Formula; Symmetry; System; Theory; Remark; Isotropic ²⁷Al hyperfine coupling a [MHz]; Axial ²⁷Al hyperfine coupling b (A∥ = a + 2b) [MHz]
alpha-Al2O3; R-3c; point defect N_O, charge 0, spin 1/2, about C2 symmetry, nucleus: Al with 6 O at 1.85 to 2.02 Å, 4.69 Å from the atom with the most spin, mean of 2 alike; r2SCAN on HSE06 geometries; the isotropic part lacks core polarization; 3.57; 0.81